Relaxed structures from a DFT study of interstitial W in BiSbTe3 (P2/m)

They can include metastable forms and reference structures, such as a clean host or a free molecule. Learned potentials proposed many of the starting structures, and made any amorphous part.

A periodic cell (Bi10Sb10Te30W, charge +5, net moment 1 μB), relaxed in DD-RSH-CAM:
51
Lattice="-7.5259 8.6777 0.0044 5.0161 4.3389 10.3884 2.5098 8.6777 -10.3928" pbc="T T T"
Te 2.476 8.629 -10.243
Bi -2.516 13.16 -8.357
Sb 1.203 10.897 -8.323
Te 0.089 8.679 -6.641
Te 0.029 13.018 -6.625
Te 3.691 10.888 -6.534
Te -3.76 15.246 -6.527
Te -1.282 6.589 -3.752
Te -1.148 10.867 -3.778
Te -1.197 15.159 -3.778
Te 2.382 8.657 -3.727
Te 2.466 13.03 -3.688
Te -5.197 12.909 -3.571
Sb 1.324 10.825 -2.053
Bi -2.519 17.255 -2.098
Sb 1.104 6.581 -2.019
Bi -2.475 8.828 -2.029
Bi 5.006 12.885 -1.952
Bi -2.394 12.973 -2.024
Sb 1.293 15.153 -1.992
Sb -6.276 10.944 -1.623
Te 0.019 17.42 -0.07
Te -3.775 6.515 0.043
Te 3.727 6.478 -0.023
Te -0.007 8.683 0.04
Te 3.761 10.855 0.038
Te 0.02 12.986 -0.042
Te 3.755 15.192 0.038
Te -0.031 4.381 0.119
Te -3.743 10.888 0.1
Sb -1.261 15.096 1.701
Bi 2.565 12.9 2.034
Bi 2.384 4.395 2.108
Sb -1.34 6.538 2.127
Bi 2.463 8.539 2.112
Sb -1.115 10.777 2.089
Sb 6.42 11.015 2.074
Bi -5.022 8.792 2.184
Te 5.195 8.476 3.654
Te -2.341 13.137 3.652
Te 1.052 15.185 3.692
Te -2.394 8.708 3.801
Te 1.268 10.777 3.829
Te 1.136 6.499 3.859
W -1.268 15.193 5.237
Te -3.782 10.803 6.612
Te -0.103 8.691 6.722
Te 3.945 6.52 6.772
Te -0.192 13.228 6.807
Bi 2.439 8.808 8.439
Sb -1.419 10.695 8.39

A periodic cell (Bi10Sb10Te30W, charge +4, net moment 2 μB), relaxed in DD-RSH-CAM:
51
Lattice="-7.5259 8.6777 0.0044 5.0161 4.3389 10.3884 2.5098 8.6777 -10.3928" pbc="T T T"
Te 2.483 8.647 -10.244
Sb 1.206 10.901 -8.333
Bi -2.529 13.142 -8.338
Te 0.086 8.672 -6.663
Te 0.037 13.022 -6.626
Te 3.692 10.883 -6.54
Te -3.769 15.25 -6.535
Te -1.149 10.852 -3.783
Te -1.197 15.166 -3.77
Te -1.263 19.475 -3.768
Te -1.279 6.591 -3.728
Te 2.373 8.647 -3.727
Te 2.458 13.028 -3.684
Te -5.204 12.923 -3.58
Bi -2.539 17.257 -2.088
Sb 1.109 6.583 -2.01
Bi -2.482 8.823 -2.012
Sb 1.313 10.838 -2.024
Bi 5.012 12.897 -1.967
Bi -2.389 12.97 -2.036
Sb 1.292 15.151 -1.979
Sb -6.273 10.925 -1.662
Te 0.024 12.947 -0.068
Te 0.015 17.411 -0.067
Te -0.007 8.682 0.038
Te 3.759 10.851 0.031
Te -3.778 15.149 -0.007
Te 3.755 15.193 0.04
Te -0.032 4.408 0.14
Te -3.769 6.519 0.054
Te -3.769 10.897 0.086
Sb -1.258 15.115 1.731
Sb 6.424 11.018 2.045
Bi 2.551 12.914 2.028
Bi 2.381 4.4 2.121
Sb -1.33 6.524 2.103
Bi 2.472 8.542 2.099
Sb -1.116 10.774 2.077
Bi -5.006 8.789 2.176
Te 5.194 8.482 3.619
Te -2.338 13.123 3.652
Te 1.095 15.188 3.73
Te -2.385 8.715 3.799
Te 1.265 10.776 3.805
Te 1.144 6.515 3.869
W -1.281 15.191 5.244
Te 3.887 6.517 6.73
Te -0.098 8.7 6.748
Te -0.183 13.215 6.824
Sb -1.421 10.699 8.418
Bi 2.455 8.799 8.451

A periodic cell (Bi10Sb10Te30W, charge +3, net moment 3 μB), relaxed in DD-RSH-CAM:
51
Lattice="-7.5259 8.6777 0.0044 5.0161 4.3389 10.3884 2.5098 8.6777 -10.3928" pbc="T T T"
Te 2.452 8.717 -10.289
Sb 1.187 10.836 -8.309
Bi -2.504 13.104 -8.257
Te 0.03 8.663 -6.658
Te 3.642 10.828 -6.571
Te 0.094 13.025 -6.63
Te -3.843 15.2 -6.578
Te -1.182 6.503 -3.782
Te -1.235 10.8 -3.76
Te -1.275 15.102 -3.756
Te 2.429 8.68 -3.676
Te -5.177 12.994 -3.673
Te 2.37 13.012 -3.653
Bi -2.571 12.896 -2.073
Sb 1.277 6.513 -1.987
Bi -2.433 8.605 -2.03
Sb 1.262 10.789 -1.976
Bi 4.939 13.111 -1.981
Bi -2.526 17.218 -1.973
Sb -6.446 10.94 -1.929
Sb 1.059 15.01 -1.945
Te -0.02 4.335 0.017
Te 3.724 6.498 0.015
Te -0.011 8.624 -0.036
Te -3.796 10.801 0.01
Te 3.736 10.834 0.02
Te -0.017 13.036 -0.034
Te 3.739 15.17 0.017
Te -3.775 6.526 0.081
Te -0.053 17.287 0.119
Sb -1.281 10.804 1.841
Bi 2.517 8.574 2.012
Bi -5.169 8.706 2.045
Bi 2.476 13.12 2.008
Sb -1.114 15.326 2.029
Bi 2.446 4.205 2.073
Sb -1.145 6.476 2.095
Sb 6.212 10.872 2.052
Te -2.398 8.73 3.667
Te 5.092 8.661 3.704
Te 1.132 10.844 3.741
Te -2.389 12.864 3.66
Te 1.242 6.445 3.801
Te 1.225 15.225 3.817
W -1.265 10.829 5.23
Te 3.739 6.57 6.667
Te -3.658 10.824 6.724
Te -0.185 8.795 6.813
Te -0.203 12.905 6.81
Bi 2.502 8.795 8.336
Sb -1.286 10.877 8.676

A periodic cell (Bi10Sb10Te30W, charge +1, net moment 1 μB), relaxed in DD-RSH-CAM:
51
Lattice="-7.5259 8.6777 0.0044 5.0161 4.3389 10.3884 2.5098 8.6777 -10.3928" pbc="T T T"
Te 2.519 8.691 -10.362
Sb 1.226 10.8 -8.414
Bi -2.508 13.049 -8.312
Te 0.091 8.64 -6.738
Te 0.096 12.973 -6.705
Te 3.672 10.827 -6.637
Te -3.824 15.148 -6.626
Te -1.131 6.571 -3.755
Te -1.248 10.812 -3.762
Te -1.293 15.012 -3.796
Te 2.447 8.679 -3.707
Te 2.434 12.955 -3.73
Te -5.162 13.093 -3.629
Bi -2.542 8.619 -2.095
Sb 1.184 14.994 -2.079
Bi -2.453 17.227 -2.077
Sb 1.281 10.798 -2.01
Bi -2.553 12.924 -2.033
Bi 5.072 13.086 -2.045
Sb 1.257 6.605 -1.926
Sb -6.345 10.998 -1.887
Te 0.097 13.136 -0.151
Te -0.022 4.321 -0.079
Te 3.77 10.828 -0.051
Te 3.79 15.149 -0.11
Te -3.784 6.499 0.028
Te -3.742 15.206 -0.012
Te -0.008 17.292 0.035
Te -0.089 8.751 0.054
Te -3.728 10.822 0.134
Sb 6.294 10.841 1.937
Bi 2.446 4.274 2.042
Bi 2.489 8.628 1.972
Bi 2.518 13.068 1.997
Sb -1.162 15.287 2.021
Sb -1.251 6.572 2.08
Bi -4.969 8.685 2.102
Sb -1.164 11.144 2.086
Te 5.103 8.665 3.646
Te 1.181 6.499 3.751
Te 1.219 15.171 3.793
Te 1.421 10.834 3.862
Te -2.539 13.128 3.864
Te -2.486 8.445 4.009
W -1.224 10.787 4.734
Te -3.541 10.799 6.533
Te 3.832 6.589 6.634
Te -0.193 8.922 6.574
Te -0.235 12.826 6.623
Bi 2.487 8.751 8.233
Sb -1.271 10.85 8.528

A periodic cell (Bi10Sb10Te30W), relaxed in DD-RSH-CAM:
51
Lattice="-7.5259 8.6777 0.0044 5.0161 4.3389 10.3884 2.5098 8.6777 -10.3928" pbc="T T T"
Sb 1.236 10.851 -8.399
Bi -2.513 13.1 -8.371
Te 0.092 8.656 -6.748
Te 0.062 12.961 -6.727
Te 3.665 10.932 -6.57
Te -3.873 15.13 -6.59
Te -1.14 6.492 -3.868
Te -1.246 10.88 -3.858
Te 2.409 8.7 -3.692
Te -5.137 13.032 -3.686
Te 2.299 12.991 -3.698
Te -1.291 15.104 -3.714
Bi -2.534 8.642 -2.318
Sb 1.229 6.45 -2.034
Sb -6.31 10.797 -1.991
Sb 1.214 10.864 -2.038
Bi -2.527 12.95 -2.023
Bi 5.013 13.008 -2.022
Sb 1.234 15.14 -2
Bi -2.526 17.323 -2.014
Te 0.149 4.146 -0.152
Te 7.404 12.978 -0.169
Te 3.703 10.853 -0.06
Te 0.081 13.171 -0.144
Te 3.76 15.238 -0.061
Te 3.752 6.5 -0.019
Te 0.016 17.381 -0.042
Te -3.674 6.677 0.07
Te -0.169 8.677 0.054
Te -3.674 10.682 0.099
W -2.457 8.674 1.807
Sb -1.078 6.321 1.906
Sb 6.27 10.828 1.944
Bi 2.439 8.701 2.004
Sb -1.105 11.056 2
Bi 2.508 13.049 1.994
Sb -1.225 15.262 1.973
Bi 2.565 4.316 2.072
Bi -5.301 8.702 2.077
Te 5.088 8.687 3.632
Te 1.268 6.512 3.745
Te -2.409 13.058 3.744
Te 1.216 15.201 3.713
Te 1.281 10.871 3.775
Te -2.438 8.571 4.257
Te -0.075 12.96 6.478
Te 0.081 8.749 6.623
Te -3.712 10.854 6.606
Te 3.828 6.54 6.67
Sb -1.218 10.852 8.211
Bi 2.559 8.703 8.357

A periodic cell (Bi10Sb10Te30W, charge +2), relaxed in DD-RSH-CAM:
51
Lattice="-7.5259 8.6777 0.0044 5.0161 4.3389 10.3884 2.5098 8.6777 -10.3928" pbc="T T T"
Sb 1.31 11.03 -8.341
Bi -2.568 12.928 -8.333
Te 0.055 13.055 -6.667
Te 0.183 8.417 -6.626
Te -4.034 15.22 -6.551
W 1.217 6.571 -4.778
Te 2.454 8.861 -3.974
Te -1.393 6.509 -3.857
Te -5.073 12.948 -3.803
Te -1.202 15.188 -3.767
Te -1.225 10.866 -3.748
Te 2.373 13.016 -3.72
Sb 1.163 6.256 -2.084
Sb 1.212 10.778 -2.083
Bi 4.976 12.95 -2.11
Bi -2.527 17.325 -2.059
Bi -2.538 8.72 -1.973
Sb -6.421 10.702 -1.981
Bi -2.448 13.084 -2.008
Sb 1.267 15.206 -2.023
Te 3.712 6.535 -0.088
Te -0.024 17.31 -0.056
Te 0.034 8.653 0.023
Te -3.807 10.816 0.027
Te 3.761 10.845 -0.032
Te -0.106 4.236 0.128
Te -3.798 6.521 0.056
Te -0.012 13.034 0.091
Te 3.712 15.229 0.075
Sb 6.258 10.814 1.804
Sb -1.218 15.029 1.905
Sb -1.313 6.557 2.011
Sb -1.312 10.764 1.951
Bi 2.53 4.428 2.075
Bi 2.485 8.73 2.105
Bi -5.094 8.794 2.093
Bi 2.492 12.925 2.182
Te -2.474 8.661 3.722
Te 5.249 8.888 3.742
Te -2.409 12.984 3.688
Te 1.25 2.321 3.806
Te 1.217 6.543 3.785
Te 1.116 10.8 3.791
Te 1.156 15.094 3.764
Te 3.76 6.5 6.597
Te -3.726 10.853 6.619
Te -0.108 8.695 6.712
Te -0.113 13.014 6.748
Bi 2.476 8.588 8.39
Sb -1.286 10.817 8.434
Te 4.996 4.385 10.329

A periodic cell (Bi10Sb10Te30W, charge +2, net moment 2 μB), relaxed in DD-RSH-CAM:
51
Lattice="-7.5259 8.6777 0.0044 5.0161 4.3389 10.3884 2.5098 8.6777 -10.3928" pbc="T T T"
Sb 1.33 11.04 -8.354
Bi -2.554 12.926 -8.364
Te 0.059 13.056 -6.679
Te 0.159 8.458 -6.644
Te -3.976 15.216 -6.558
W 1.21 6.567 -4.838
Te 2.5 8.902 -3.938
Te -1.391 6.472 -3.824
Te -1.251 10.857 -3.75
Te -5.105 12.949 -3.77
Te -1.196 15.187 -3.762
Te 2.375 13.035 -3.712
Sb 1.187 6.287 -2.087
Sb 1.181 10.765 -2.113
Bi 4.972 12.934 -2.099
Bi -2.524 17.336 -2.051
Bi -2.539 8.719 -1.955
Sb -6.443 10.669 -1.961
Bi -2.48 13.091 -2.009
Sb 1.246 15.204 -2.015
Te 3.727 6.55 -0.079
Te -3.796 6.516 0.047
Te 0.021 8.66 0.018
Te -3.795 10.817 0.025
Te 3.759 10.844 -0.031
Te -0.026 17.328 -0.045
Te -0.087 4.255 0.12
Te -0.019 13.028 0.076
Te 3.72 15.21 0.071
Sb 6.253 10.796 1.842
Sb -1.296 10.766 1.942
Sb -1.209 15.027 1.91
Sb -1.319 6.557 2.007
Bi 2.536 4.447 2.075
Bi 2.468 8.733 2.091
Bi -5.083 8.795 2.073
Bi 2.492 12.897 2.161
Te -2.471 8.674 3.712
Te 5.212 8.845 3.74
Te -2.4 12.979 3.68
Te 1.188 15.1 3.748
Te 1.259 2.323 3.785
Te 1.202 6.554 3.78
Te 1.102 10.803 3.792
Te 3.76 6.487 6.624
Te -3.715 10.856 6.618
Te -0.107 8.687 6.733
Te -0.123 13.018 6.751
Bi 2.467 8.572 8.443
Sb -1.291 10.816 8.43
Te 4.996 4.388 10.338

A periodic cell (Bi10Sb10Te30W, charge +3, atomic moments summing to 2.5 μB), relaxed in r2SCAN+rVV10 with forces of up to 0.13 eV/Å left:
51
Lattice="-7.5259 8.6777 0.0044 5.0161 4.3389 10.3884 2.5098 8.6777 -10.3928" pbc="T T T"
Te 2.453 8.713 -10.292
Sb 1.18 10.838 -8.312
Bi -2.502 13.099 -8.258
Te 0.025 8.661 -6.649
Te 3.639 10.827 -6.554
Te 0.096 13.031 -6.613
Te -3.852 15.204 -6.562
Te -1.181 6.508 -3.789
Te -1.229 10.793 -3.763
Te -1.267 15.117 -3.764
Te 2.437 8.679 -3.684
Te -5.17 12.985 -3.691
Te 2.377 13.016 -3.662
Bi -2.572 12.901 -2.074
Sb 1.285 6.511 -1.99
Bi -2.453 8.608 -2.036
Sb 1.268 10.796 -1.977
Bi 4.945 13.098 -1.987
Sb 1.076 15.027 -1.951
Bi -2.52 17.235 -1.977
Sb -6.434 10.928 -1.941
Te -0.023 4.332 0.017
Te 3.731 6.495 0.02
Te -0.012 8.625 -0.039
Te -3.8 10.804 0.003
Te 3.736 10.837 0.021
Te -0.019 13.042 -0.038
Te 3.74 15.168 0.018
Te -3.776 6.525 0.081
Te -0.048 17.293 0.114
Sb -1.282 10.811 1.841
Bi 2.517 8.578 2.019
Sb 6.203 10.867 2.05
Bi 2.47 13.113 2.016
Sb -1.129 15.313 2.034
Bi 2.458 4.208 2.084
Sb -1.156 6.477 2.095
Bi -5.151 8.707 2.059
Te -2.397 8.728 3.711
Te 5.087 8.655 3.718
Te -2.388 12.867 3.704
Te 1.237 6.449 3.812
Te 1.132 10.838 3.769
Te 1.212 15.218 3.831
W -1.263 10.829 5.221
Te 3.742 6.553 6.649
Te -3.656 10.826 6.697
Te -0.195 8.798 6.77
Te -0.207 12.91 6.776
Bi 2.491 8.787 8.333
Sb -1.281 10.876 8.665
